With r²SCAN ΔSCF, we obtain for H(i) in zinc blende boron nitride (charge +1, atom: B with 1 H at 1.40 Å and 3 N at 1.46 to 1.51 Å, 1.4 Å from the defect) (remark: such values missed their lab check, which had only other elements) a core-level B 1s binding-energy shift (relative to the perfect crystal) of 1.79 eV, an initial-state part of the B 1s shift (relative to the perfect crystal) of 1.88 eV and a final-state (screening) part of the B 1s shift (relative to the perfect crystal) of -0.09 eV.